According to DFT-PBEsol, a L12 NbIr3(311) slab (4.7 Å thin film) has a WF of 4.91 eV.
According to DFT-PBEsol, a (0001) film of Fe2Co3 (~8 Å thick ({111} of the parent cubic lattice), outermost Co replaced by Ni) has a WF of 4.47 eV.